Compound	Functional	Remark	Result
ZnSnF6(11-20)/orthorhombic BaTiO3(100)	r2SCAN+rVV10	-	ideal work of separation (W_sep) 0.947 J m⁻²; shortest interfacial contact distance 1.88 Å; dipole potential step across the interface 1.35 eV
hexagonal MoTe2(0001)/AlPO4(0001)	r2SCAN+rVV10	-	ideal work of separation (W_sep) 0.362 J m⁻²; shortest interfacial contact distance 2.80 Å; dipole potential step across the interface -0.919 eV
B2O3(01−11) (trigonal boria type) with an In(101) overlayer	r2SCAN+rVV10	this method failed a lab check: a work of adhesion's change between two substrates	separation work 0.240 J m⁻²; adhesion energy Wad (capped at twice the metal's surface energy) 0.243 J m⁻²; θc 122 °
Sr2Sn(101)/Sr4P2O(001)	r2SCAN+rVV10	-	ideal work of separation (W_sep) 0.864 J m⁻²; shortest interfacial contact distance 2.83 Å; dipole potential step across the interface 0.491 eV
P-3m1 TiTe2(0001) on Pnma Ca2SiO4(100)	r2SCAN+rVV10	this method failed a lab check: work of separation	ideal work of separation (W_sep) 0.351 J m⁻²
InNbO4(010)/Ca2Al2O5(010)	r2SCAN+rVV10	-	ideal work of separation (W_sep) 1.91 J m⁻²; shortest interfacial contact distance 1.84 Å; dipole potential step across the interface -0.276 eV
Ba2MgWO6(100)/Pb2OClF(010)	r2SCAN+rVV10	-	ideal work of separation (W_sep) 0.500 J m⁻²; shortest interfacial contact distance 2.59 Å; dipole potential step across the interface 0.382 eV
CoSi(100)/TiN(100)	r2SCAN+rVV10	-	ideal work of separation (W_sep) 2.64 J m⁻²; shortest interfacial contact distance 1.98 Å; contact potential difference 1.81 eV
Er(0001)/cubic HfO2(111)	r2SCAN+rVV10	this method failed a lab check: work of separation	ideal work of separation (W_sep) 2.15 J m⁻²
Ti4O5(100)/ZnSe(111)A	r2SCAN+rVV10	this method failed a lab check: work of separation	ideal work of separation (W_sep) 1.54 J m⁻²
V-terminated V2AlC(0001) (211 MAX type) with a TiAl(101) overlayer	r2SCAN+rVV10	-	separation work 4.48 J m⁻²; adhesion energy Wad (capped at twice the metal's surface energy) 4.09 J m⁻²; θc 0 °; metal–substrate distance 2.22 Å
Fm-3m Pt(100) on Fm-3m TbN(100)	r2SCAN+rVV10	this method failed a lab check: work of separation	ideal work of separation (W_sep) 2.75 J m⁻²